## YRe₂SiC [Cmcm], sheared by +3% between the [001] and [010] axes
PBEsol results
density of states within about 0.2 eV of the Fermi level: 0.416 states/eV per atom
energy relative to the unstrained cell: 3.204 meV/atom
shear stress: 2.357 GPa

## HfZr2TaSi4 [Pmmm], at 4.5 GPa
PBE results
density of states within about 0.2 eV of the Fermi level: 0.482 states/eV per atom

## copper(II) oxide [P4₂/mmc], (001) plane strained biaxially by +1.6%, remaining dimensions unchanged
r2SCAN results
density of states within about 0.2 eV of the Fermi level: 0.537 states/eV per atom
mean Fermi velocity: 3.070 10⁵ m/s
mean in-plane stress, positive in tension: 4.616 GPa

## B1 silver(I) fluoride, uniaxially strained by +2.4% along [001], zero transverse strain
TPSS results
remark: doubtful
density of states within about 0.2 eV of the Fermi level: 0.175 states/eV per atom

## ZrTiV₂Si₄ [Pmm2]
revTPSS results
density of states within about 0.2 eV of the Fermi level: 0.563 states/eV per atom

## body-centered cubic molybdenum, (001) biaxial strain, ε = +0.8%
rSCAN results
density of states within about 0.2 eV of the Fermi level: 0.576 states/eV per atom
mean Fermi velocity: 8.273 10⁵ m/s
energy relative to the unstrained cell: 3.595 meV/atom
mean in-plane stress, positive in tension: 4.412 GPa

## CdSnS₂ [P4mm]
LDA results
remark: doubtful
density of states within about 0.2 eV of the Fermi level: 0.151 states/eV per atom

## TaNbV₃Mn [R3m], (0001) biaxial strain, ε = +1%
PBEsol results
density of states within about 0.2 eV of the Fermi level: 0.511 states/eV per atom

## CrMoN₂ [Pmm2]
PBEsol results
density of states within about 0.2 eV of the Fermi level: 0.625 states/eV per atom
mean Fermi velocity: 3.502 10⁵ m/s

## FePtNi₂ [Pmmm]
AM05 results
density of states within about 0.2 eV of the Fermi level: 1.053 states/eV per atom
mean Fermi velocity: 2.705 10⁵ m/s
spin polarisation near the Fermi level: -52.60 %
largest spin moment on one atom: 2.807 μB

## nickel diarsenide [Fm3̄m], under uniaxial strain of +0.5% in the [110] direction
LDA results
density of states within about 0.2 eV of the Fermi level: 0.302 states/eV per atom
mean Fermi velocity: 5.537 10⁵ m/s

## Na₂ScBiSb [P4/nmm], 2 GPa
rVV10 results
density of states within about 0.2 eV of the Fermi level: 0.829 states/eV per atom

## Ag₂AuSn [Pmm2]
LDA (VWN) results
density of states within about 0.2 eV of the Fermi level: 0.279 states/eV per atom

## Ti₂CN [R3̄m]
PBE results
density of states within about 0.2 eV of the Fermi level: 0.323 states/eV per atom
mean Fermi velocity: 6.125 10⁵ m/s

## VWSe₄, 2D sheet, under an in-plane biaxial strain of +4%
LDA results
density of states within about 0.2 eV of the Fermi level: 0.615 states/eV per atom
largest spin moment on one atom: 0.000 μB

## W2MoGeSi5 [Cm], +3% biaxial strain in the (001) plane, other dimensions held
PBEsol results
density of states within about 0.2 eV of the Fermi level: 0.138 states/eV per atom
energy relative to the unstrained cell: 40.88 meV/atom
mean in-plane stress, positive in tension: 14.78 GPa